When a loss peak (mostly the symmetric Si-H stretch of SiH3 bonded to Si) in the infrared difference spectrum (after less before, reacting groups only, field normal to the surface, 20 cm-1 line width) of the step SiH3* → SiH* + H2(g) (at two bonded surface atoms (Si-SiH3 and Si-H)) on otherwise H-saturated Si(110) surface (simulation cell of 1.3 nm²) is calculated with r²SCAN+rVV10 (remark: not checked against measurements; the product may have lower forms), the infrared intensity lost (per cell, as that of one line of the same height) is 28 km/mol.
We ran binary-encounter-Bethe (BEB) theory on G0W0 levels//ωB97X-D3(BJ) on gaseous Y(NH2) (name: amidoyttrium) (remark: not checked against measurements) and found that its peak total electron-impact ionization cross section is 9.86 Å² and its electron energy at the peak of the ionization cross section is 49 eV.